DFT results

hybrid DFT (HSE06) predicts that a neutral Fe-on-Co antisite defect (Fe$_\text{Co}$) (next to 4 Fe, 5 Ni and 3 Pt) in monoclinic Fe$_{3}$Co$_{2}$Pt$_{3}$Ni$_{4}$ (Pm) (pure-element reservoirs, 24-atom supercell) (remark: doubtful: it includes the strain energy of another functional's geometry) has a ΔE$_{f}$ of 0.24 eV.

DFT (r2SCAN) gives the (010) facet of monoclinic ScPb$_{2}$BiO$_{6}$ (P2$_{1}$/c) (film thickness 8.8 Å) an E$_{vac}$ − E$_{VBM}$ of 6.02 eV.

r2SCAN+rVV10 gives the (100) facet of orthorhombic ordered CdSe$_{0.5}$Te$_{0.5}$ (Pmn2$_{1}$) (film thickness 6.7 Å) a calculated band-gap energy of 1.84 eV.

MACE-MPA-0 (machine-learned potential) predicts that orthorhombic ordered Zr$_{2}$Al$_{0.25}$In$_{0.75}$ (Imm2) has a transverse elastic wave velocity in the polycrystal of 2.647 km s⁻¹ and a Debye temperature from elastic wave velocities of 314.4 K.

DFT-LDA gives the (0001) facet of hexagonal Co (P6/mmm) (film thickness 3.2 Å) a net spin moment of 1.66 μB/atom.

HISS predicts that the (010) facet of orthorhombic ZrPt$_{6}$Zn$_{5}$ (Cmmm) (film thickness 12.0 Å) has a work function φ of 4.65 eV.

r2SCAN+SOC gives the (110) facet of tetragonal In$_{2}$GeSTe$_{2}$ (I4mm) (film thickness 11.8 Å) (remark: doubtful: it includes the strain energy of another functional's geometry) an E$_{surf}$ of 0.11 J/m^2.

HSEsol predicts that the (001) surface of FrSnTe3 (P-1) (7.1 Å film) has an E$_{vac}$ − E$_{VBM}$ of 3.88 eV.

DFT (PBEsol) predicts that the (11-20) surface of BaPdP (P-6m2) (6.2 Å film) has an E$_{surf}$ of 0.94 J/m^2.

r2SCAN+SOC gives LaAu2ZnGa (F222) a volume of 20.9 Å^3/atom.

HISS predicts that the (110) facet of tetragonal Nb$_{3}$Ru$_{4}$Al (P4/mmm) (film thickness 6.5 Å) has a calculated band-gap energy of 0.00 eV.

DFT (r2SCAN) predicts that the (11-20) surface of Hf2ZrC2N (P-3m1) (6.5 Å film) has an average nearest-neighbor distance of 2.135 Å, a separation of the film's two opposite outermost atomic planes of 4.800 Å and a minimum distance between any two atoms of 2.105 Å.

hybrid DFT (HSE06) predicts that Cu substituting for Ga in orthorhombic LaGaO3 (Pnma) (1 in 8) has a calculated maximum gap around the Fermi energy of 2.689 eV, a calculated gap between the highest occupied and lowest unoccupied levels of 2.581 eV, a cell spin magnetic moment of 2 μ_B and a largest atomic spin magnetic moment of 1.092 μ_B. In experiments on undoped LaGaO3 (orthorhombic perovskite, Pnma), the band gap is 4.4 eV.

r2SCAN-L gives a Zr-for-Sr substitution (Zr$_\text{Sr}$) in cubic ordered Sr$_{0.125}$Ca$_{0.875}$ (Fm-3m) (on 1 of 4 sublattice sites) a N(E) within ~0.4 eV of E$_{F}$ of 1.259 states/eV per atom.

hybrid DFT (HSE06) gives the (10-10) facet of trigonal SrAu$_{2}$AgZn$_{2}$ (P-3m1) (film thickness 15.4 Å) (remark: doubtful: it includes the strain energy of another functional's geometry) an E$_{surf}$ of 0.94 J/m^2.

PBE0 predicts that a neutral S vacancy (site 1 of 3) in In2Ga2S5Se (C2) (30-atom cell) has a calculated maximum gap around the Fermi energy of 1.888 eV and a calculated gap between the highest occupied and lowest unoccupied levels of 1.888 eV.

DFT-LDA predicts that monoclinic ordered Cu$_{2}$MgSi$_{0.5}$Ge$_{0.5}$Se$_{3.5}$S$_{0.5}$ (Pm) has an orientationally averaged effective hole mass (harmonic average) of 0.278 mₑ.

DFT (r2SCAN) predicts that trigonal ordered Hf$_{1.5}$Zr$_{1.5}$CN$_{2}$ (P3m1) has an a of 3.253 Å and a c-axis lattice parameter of 15.93 Å.

hybrid DFT (HSE06) gives the (10-10) facet of hexagonal Zr$_{2}$Si (P-62m) (film thickness 19.0 Å) a N(E) within ~0.2 eV of E$_{F}$ of 0.539 states/eV per atom.

r2SCAN+D3(BJ) gives a neutral I-on-Te antisite defect (I$_\text{Te}$) (3-fold site) in beta-TeI (supercell of 24 atoms, under iodine-rich conditions) a ΔE$_{f}$ of 0.41 eV.

r2SCAN+D3(BJ) gives a two-dimensional crystal of monoclinic ScBi$_{2}$SbSe$_{6}$ (Cm) (thickness 1 layer) a formation energy per atom of -0.71 eV per atom.

DFT (PBEsol) gives the neutral Bi self-interstitial (Bi$_\text{i}$) in trigonal BaPtBiO$_{6}$ (P312) (pure-element reservoirs, 27-atom supercell) a ΔE$_{f}$ of -2.76 eV.

DFT (PBEsol) predicts that a Zr-for-Sc substitution (Zr$_\text{Sc}$) in tetragonal BaScAu (P4/nmm) (on 1 of 8 sublattice sites) has a N(E) within ~0.4 eV of E$_{F}$ of 1.202 states/eV per atom.

DFT (PBEsol) gives ZrAuIn (P63/mmc) a bulk modulus B$_{0}$ of 125 GPa.

DFT (r2SCAN) gives a neutral In-on-Mg antisite defect (In$_\text{Mg}$) (site 1 of 4) in tetragonal Sr$_{2}$Mg$_{5}$In$_{3}$ (P-4m2) (pure-element reservoirs, 30-atom supercell) a ΔE$_{f}$ of -0.81 eV.

SOGGA predicts that the (110) facet of tetragonal ordered Sr$_{1.5}$Ca$_{0.5}$Zn (P4mm) (film thickness 8.1 Å) (remark: doubtful: it includes the strain energy of another functional's geometry) has an E$_{surf}$ of 0.54 J/m^2.

DFT (PBEsol) predicts that monoclinic ordered Cs$_{1.5}$K$_{0.5}$ScInO$_{4}$ (C2/m) has a CBM effective mass of 0.46 mₑ.

hybrid DFT (HSE06) gives the (110) facet of cubic TiRhCoZn (F-43m) (film thickness 10.4 Å) a calculated band-gap energy of 0.00 eV.

DFT (r2SCAN) predicts that a neutral Yb-site vacancy (V$_\text{Yb}$) in tetragonal Yb$_{2}$Pd$_{2}$In (P4/mbm) (40-atom supercell) (remark: doubtful: the average over energy may be far from the value at the Fermi level itself, and can even change the other way) has a N(E) within ~0.4 eV of E$_{F}$ of 4.939 states/eV per atom.

WC predicts that the (101) facet of tetragonal LaCo$_{2}$As$_{2}$ (I4/mmm) (film thickness 11.2 Å) has a net spin moment of 0.17 μB/atom.

DFT (PBEsol) gives rhombohedral ordered Hg$_{0.2}$Zn$_{0.8}$S$_{0.6}$Te$_{0.4}$ (R3m) (remark: without LO-TO splitting) a top zone-centre optical mode of 320 cm-1.

DFT (r2SCAN) predicts that the (110) surface of Sc3GaO (Cmcm) (9.5 Å film) has a work function φ of 3.10 eV.